At the r2SCAN+rVV10 level, a P4mm BaTiO₃(001) ferroelectric capacitor with SrO-terminated SrRuO₃(001) top and bottom electrodes in short circuit (25 cation planes thick, ending in TiO2, cubic perovskite SrRuO3 strained to fit the film, abrupt single-domain model, at the interface that the polarization points away from) (remark: not checked against measurements) shows an area-normalised count of contacts from film titanium to electrode strontium of 25.4 per nm², a smallest interatomic separation between film-side Ti and electrode-side Sr of 3.40 Å, a ⟨d⟩ of Ti(film)–Sr(electrode) contacts of 3.40 Å, an area-normalised count of contacts from film barium to electrode strontium of 6.4 per nm², a smallest interatomic separation between film-side Ba and electrode-side Sr of 3.90 Å and a ⟨d⟩ of Ba(film)–Sr(electrode) contacts of 3.90 Å.